Simulation summary

GaInCaF6 (P312) was studied in DFT-HSE06, where its lattice constant a equals 5.690 Å and its lattice constant c equals 5.826 Å.